Computed values

r²SCAN+rVV10 predicts that the reaction (O)2Zr(NMe2)2* + H2O → (O)2Zr(NMe2)(OH)* + HNMe2 (co-reactant's ligand exchange; following O-H* + Zr(NMe2)4 → O-Zr(NMe2)3* + HNMe2 and then O-H* + O-Zr(NMe2)3* → (O)2Zr(NMe2)2* + HNMe2; the grafted Zr is bonded to two O and one OH of the surface) on SiO₂ (amorphous, OH coverage 4.1 nm⁻²) (calculated in a cell of 1.45 square nanometers) (remark: one patch of a glass that a learned potential made) has a ZPE contribution to Ea (from the adsorbed state) of -0.03 eV, a zero-point energy correction to the transition-state energy relative to the separated reactants of 0.09 eV and a ΔE_ZPE of reaction, separated products minus separated reactants of 0.10 eV.